DFT results

| Compound | Space group | Case | Functional | Remark | Result |
|---|---|---|---|---|---|
| TaNbAsP | Cm | -2.4% uniaxial strain along [010] | SevenNet-l3i5 (machine-learned potential) | - | energy relative to the unstrained cell 6.057 meV/atom; uniaxial stress, positive in tension -4.746 GPa |
| half-Heusler ZrCoBi | - | -0.5% uniaxial strain along [001] | r2SCAN | - | energy relative to the unstrained cell 0.399 meV/atom; uniaxial stress, positive in tension -1.190 GPa |
| perovskite gadolinium scandium oxide | - | +3% biaxial strain in the (001) plane | rigid-ion Morse (force field) | - | energy relative to the unstrained cell 19.05 meV/atom; mean in-plane stress, positive in tension 7.609 GPa |
| Al2InGaO6 | R3 | -0.8% uniaxial strain along [11-20] | PBEsol | - | energy relative to the unstrained cell 0.640 meV/atom; uniaxial stress, positive in tension -2.464 GPa |
| Pt2Al9 | P21/c | +0.75% biaxial strain in the (001) plane | PBEsol | doubtful | energy relative to the unstrained cell 1.407 meV/atom |
| MgZnO2 | C2/m | +3% biaxial strain in the (001) plane, other dimensions held | rigid-ion Morse (force field) | - | energy relative to the unstrained cell 19.95 meV/atom; mean in-plane stress, positive in tension 10.53 GPa |
| GeSi2N4 | P21/m | +1.5% biaxial strain in the (001) plane | PET-OMat-S (machine-learned potential) | - | energy relative to the unstrained cell 6.341 meV/atom; mean in-plane stress, positive in tension 5.838 GPa |
| Pb6OTe5 | C2/m | +1.2% biaxial strain in the (001) plane | PET-OMat-S (machine-learned potential) | - | energy relative to the unstrained cell 1.082 meV/atom; mean in-plane stress, positive in tension 0.421 GPa |
| YScGa2O6 | P-3m1 | +1.5% biaxial strain in the (10-10) plane | CHGNet 0.3.0 (machine-learned potential) | - | energy relative to the unstrained cell 3.797 meV/atom; mean in-plane stress, positive in tension 3.281 GPa |
| ScAlN2 | C2/m | -0.8% biaxial strain in the (010) plane | LDA | - | energy relative to the unstrained cell 2.148 meV/atom; mean in-plane stress, positive in tension -4.547 GPa |
| Ti3PtSi4 | Pm | +1.5% biaxial strain in the (010) plane, other dimensions held | PET-OMAD-S (machine-learned potential) | - | energy relative to the unstrained cell 6.573 meV/atom; mean in-plane stress, positive in tension 4.622 GPa |
| kesterite copper zinc tin selenide | I-4 | +0.75% biaxial strain in the (001) plane | PBEsol | - | energy relative to the unstrained cell 0.554 meV/atom; mean in-plane stress, positive in tension 0.529 GPa |
| strontium zirconium trioxide | Imma | -0.8% biaxial strain in the (001) plane | PBE | - | energy relative to the unstrained cell 1.667 meV/atom; mean in-plane stress, positive in tension -2.229 GPa |
| chlorargyrite (silver monochloride) | - | +3% uniaxial strain along [001], other dimensions held | r²SCAN+D4 | - | energy relative to the unstrained cell 3.953 meV/atom; uniaxial stress, positive in tension 1.887 GPa |
| CaCuAlSb2 | P3m1 | +1.5% biaxial strain in the (0001) plane, other dimensions held | SevenNet-0 (machine-learned potential) | - | energy relative to the unstrained cell 4.384 meV/atom; mean in-plane stress, positive in tension 1.681 GPa |
| HfZr3O8 | P-4m2 | -0.8% biaxial strain in the (001) plane | SevenNet-0 (machine-learned potential) | - | energy relative to the unstrained cell 2.370 meV/atom; mean in-plane stress, positive in tension -4.104 GPa |
| CsRbI8 | Pc | -1% biaxial strain in the (001) plane | PET-MAD-S 1.6 (machine-learned potential) | - | energy relative to the unstrained cell 0.389 meV/atom; mean in-plane stress, positive in tension -0.143 GPa |
| Mg3Cd4SeTe6 | Cm | -2% biaxial strain in the (001) plane | PBEsol | - | energy relative to the unstrained cell 4.294 meV/atom; mean in-plane stress, positive in tension -1.007 GPa |
| HgZn3S2Se2 | Cm | -0.75% uniaxial strain along [100] | MACE-MPA-0 (machine-learned potential) | - | energy relative to the unstrained cell 0.313 meV/atom; uniaxial stress, positive in tension -0.568 GPa |
| 21R-carborundum | - | +0.8% biaxial strain in the (10-10) plane | PET-OMat-S (machine-learned potential) | - | energy relative to the unstrained cell 2.156 meV/atom; mean in-plane stress, positive in tension 4.080 GPa |
| Au2In | Amm2 | +1.5% biaxial strain in the (001) plane | PET-MAD-S 1.6 (machine-learned potential) | - | energy relative to the unstrained cell 1.089 meV/atom; mean in-plane stress, positive in tension 0.572 GPa |
| Li2TaNbO6 | R-3 | +3% biaxial strain in the (0001) plane | SevenNet-l3i5 (machine-learned potential) | - | energy relative to the unstrained cell 13.26 meV/atom; mean in-plane stress, positive in tension 6.150 GPa |
| In2GaAlSb4 | Pmm2 | +1.5% uniaxial strain along [010] | PBEsol | - | energy relative to the unstrained cell 1.307 meV/atom; uniaxial stress, positive in tension 0.888 GPa |
| Na5H7Se4O18 | P-1 | +2.4% biaxial strain in the (010) plane, other dimensions held | r2SCAN | - | energy relative to the unstrained cell 2.439 meV/atom; mean in-plane stress, positive in tension 1.712 GPa |
| wurtzite indium monoarsenide | P63mc | -2% biaxial strain in the (0001) plane | SevenNet-0 (machine-learned potential) | - | energy relative to the unstrained cell 5.699 meV/atom; mean in-plane stress, positive in tension -1.618 GPa |
| iron(III) titanate | Cmc21 | +1.5% uniaxial strain along [100] | PET-OMat-S (machine-learned potential) | - | energy relative to the unstrained cell 1.345 meV/atom; uniaxial stress, positive in tension 2.154 GPa |
| hafnium(IV) oxide | Pca21 | -1% biaxial strain in the (001) plane | PBEsol | doubtful | energy relative to the unstrained cell 3.663 meV/atom |
| BaAuInAs2 | P3m1 | +3% uniaxial strain along [0001] | rev-vdW-DF2 | - | energy relative to the unstrained cell 4.395 meV/atom; uniaxial stress, positive in tension 1.724 GPa |
| PtNiAgCu5 | Pmm2 | +1.5% uniaxial strain along [001], other dimensions held | SevenNet-0 (machine-learned potential) | - | energy relative to the unstrained cell 1.727 meV/atom; uniaxial stress, positive in tension 2.824 GPa |
| In3As2Sb | P1 | +0.75% biaxial strain in the (010) plane | PET-OMat-S+D3(BJ) (machine-learned potential) | - | energy relative to the unstrained cell 0.941 meV/atom; mean in-plane stress, positive in tension 0.659 GPa |
| SiO2 | P6222 | +3% biaxial strain in the (0001) plane | PET-OMat-S (machine-learned potential) | - | energy relative to the unstrained cell 11.41 meV/atom; mean in-plane stress, positive in tension 4.253 GPa |
| NbMo3C2N2 | P3m1 | -0.8% uniaxial strain along [11-20] | MACE-MPA-0 (machine-learned potential) | - | energy relative to the unstrained cell 0.898 meV/atom; uniaxial stress, positive in tension -3.440 GPa |